Computed values

* orthorhombic RbNaBe2O3 (Pna21, orthorhombic): r2SCAN+rVV10 magnetization M 0.00 μB per atom
* trigonal OsTeBr (P-3m1, trigonal): r2SCAN magnetization M 0.00 μB per atom
* trigonal MgBeZnAs2 (P3m1, trigonal): r2SCAN magnetization M 0.00 μB per atom
* hexagonal V2B2As (P63/mmc, hexagonal): PBE magnetization M 0.00 μB per atom
* tetragonal LaMnSn2 (P4/nmm, tetragonal): r2SCAN magnetization M 0.00 μB per atom
* tetragonal V2WO6 (P42/mnm, tetragonal): r2SCAN+rVV10 magnetization M 0.00 μB per atom
* monoclinic Rh4Pt2Hg7Pb5 (Cm, monoclinic): r2SCAN+rVV10 magnetization M 0.00 μB per atom
* orthorhombic La3Sn3Ge2 (Cmcm, orthorhombic): r2SCAN magnetization M 0.00 μB per atom